Calculations on the copper indium aluminum selenide Cu₂InAlSe₄ (I4̄, no. 82) (+0.75% biaxial strain in the (001) plane) with HSE06 yield a calculated minimum direct band gap of 1.476 eV, a ΔE vs. the undeformed cell of 0.576 meV per atom and a mean in-plane stress σ_∥ (positive = tensile) of 0.515 GPa.

Calculations on AlBN₂ (Pm, no. 6) with HSE03 yield a calculated minimum direct band gap of 4.236 eV.

With HSE06, we obtain for CaTiV2O8 (I-4m2) a calculated minimum direct band gap of 3.119 eV.

Calculations on chalcopyrite cadmium tin phosphide with LDA+SOC yield a calculated minimum direct band gap of 0.176 eV. In the lab, CdSnP2 (I-42d) shows a band gap of 1.14 eV.

Calculations on delafossite cuprous aluminate (R3̄m, no. 166) (-0.8% uniaxial strain along [11-20]) with HSE06 yield a calculated minimum direct band gap of 3.978 eV.

With revM11, we obtain for Cd₂Pb₂STe₃ (P3m1, no. 156) a calculated minimum direct band gap of 5.849 eV.

With r2SCAN-L, we obtain for the calcium magnesium selenide Ca₂MgSe₃ (Cc, no. 9) a calculated minimum direct band gap of 3.377 eV.

With LDA, we obtain for Zn₄Mg₂Se₄TeS (Cm, no. 8) a calculated minimum direct band gap of 0.781 eV.